Computed values

Ba2Ca4HfO8 (space group I4/mmm) | HLE17 | electron effective mass 0.85 m_e